Compound & Space group & System & Method & Remark & ω_max(Γ) [cm-1] \\
\hline
PbCdCu2S2Se2 & Fmm2 & - & DFT-PBEsol & without LO-TO splitting & 286 \\
AlPt7 & Fm-3m & - & PET-MAD-S 1.6 (machine-learned potential) & without LO-TO splitting & 212 \\
InPdPtSc & F-43m & -3.6% (111) biaxial strain & DFT-PBEsol & without LO-TO splitting & 248 \\
GaPtLaAg2 & I4mm & - & DFT-PBEsol & without LO-TO splitting & 229 \\
ZnMnSe2 & P-4m2 & - & r²SCAN+rVV10 & not the ground state; without LO-TO splitting & 233 \\
Al5Ti4Ta & P4/mmm & - & DFT-PBEsol & without LO-TO splitting & 318 \\
Ti2ZrS3Se3 & P3m1 & - & r²SCAN+D3(BJ) & without LO-TO splitting & 357 \\
SnPb2Cd2S5 & R3m & at the lattice parameters of Mg2Pb2SnS5 & DFT-PBEsol & without LO-TO splitting & 260 \\